DFT results

1. Pb5SSe4 [No. 12], -1% biaxial strain in the (001) plane: DFT-PBEsol strain energy per atom 1.871 meV/atom, average in-plane stress (σxx + σyy)/2 (tensile > 0) -1.025 GPa
2. Na4Ba2SrCaBi4 [No. 12]: DD-RSH-CAM calculated bandgap 0.5 eV